Calculated properties

crystal	space group	functional	density ρ [g/cm^3]	decomposition energy (negative if stable) [meV/atom]	cohesive energy (E_coh) [eV atom⁻¹]	electronic DOS g(E_F) [per eV per atom]
rhombohedral Ta₉W	R-3m	DFT (r2SCAN)	16.92	13	7.98	1.11
MnPtSi	F-43m	DFT (r2SCAN)	9.34	117	5.08	0.46